## In3BN4 in P-43m, at 6 GPa
DFT (LDA) results
atomic volume: 11.7 Å³ per atom